MoCoNi₂Si₅ (Imm2)
functional: r2SCAN
volume: 13 Å³ per atom

Cd₂HgSe₂Te (Imm2)
functional: PET-OMAD-S (machine-learned potential)
volume: 30 Å³ per atom

In4Ga2SbP5 (C2/m)
functional: r2SCAN
volume: 21 Å³ per atom

Fe8Ni (I4/mmm)
functional: PBEsol
volume: 11 Å³ per atom

ordered TaSe₀.₂₅S₂.₇₅ (Pm)
functional: rev-vdW-DF2
volume: 19 Å³ per atom

ordered Cs₀.₅K₀.₅CaBi (P4mm)
functional: HSE06
volume: 44 Å³ per atom

ordered GaP₀.₂As₀.₄Sb₀.₄ (Cm)
functional: r2SCAN
volume: 24 Å³ per atom

BaMgIn₃ (I4̄m2)
functional: PET-OMat-S (machine-learned potential)
volume: 30 Å³ per atom

ordered ReS₀.₅Se₀.₅Te (P1̄)
functional: r2SCAN+D3(BJ)
volume: 23 Å³ per atom

Ca2Cu3Ga (P63/mmc)
functional: r2SCAN
volume: 18 Å³ per atom

VAuNi₄ (F4̄3m)
functional: PET-OMat-S (machine-learned potential)
volume: 12 Å³ per atom

Sc₄PdNi₃ (R3̄m)
functional: PBEsol
volume: 16 Å³ per atom

Co₃PdNi₃ (I4mm)
functional: PBEsol
volume: 11 Å³ per atom

Sr₂ZnAsSb (Cmc2₁)
functional: r2SCAN
volume: 30 Å³ per atom

Ta₂ZnBrCl₅ (Cm)
functional: r2SCAN+D3(BJ)
volume: 21 Å³ per atom

InGa₂P₂Sb (Imm2)
functional: PET-MAD-S 1.6+D3(BJ) (machine-learned potential)
volume: 24 Å³ per atom

Li₂TeCl₆ (P3̄1m)
functional: HSE06+D3
volume: 24 Å³ per atom

W₂MoGe₂Si₄ (I4mm)
functional: r2SCAN
volume: 14 Å³ per atom

Ti₂VC₃ (I4/mmm)
functional: MACE-MPA-0 (machine-learned potential)
volume: 10 Å³ per atom

ordered Ba₃Mo₁.₅W₀.₅O₉ (R3)
functional: PBEsol
volume: 14 Å³ per atom

C14 CeOs2 (P63/mmc)
functional: PBEsol
volume: 18 Å³ per atom

V₅Cu (P2/m)
functional: PBEsol
remark: doubtful: it relaxed to a cell whose proportions differ from the given one's by over 8%
volume: 13 Å³ per atom

Zr₃FeCu (C2/m)
functional: r2SCAN
volume: 18 Å³ per atom

ordered Hf₀.₅Zr₀.₅MoO₅ (P1̄)
functional: r2SCAN
volume: 16 Å³ per atom